[r2SCAN meta-GGA] amorphous In-Zn-O with In:Zn = 5:1, O atom (bonded to 2 In and 2 Zn; to 3 In and 1 Zn without the defect; 3.31 Å from the defect) at an O vacancy holding one H (charge +1; as H on metal; the missing O was bonded to 4 In and 1 Zn; nearest metals Zn at 1.9 Å, In at 2.4 Å, In at 2.6 Å, In at 2.8 Å and In at 2.8 Å) (remark: such values missed their lab check; a learned potential made the glass): NQCC C_Q for ¹⁷O = -2.05 MHz, EFG asymmetry parameter η = 0.68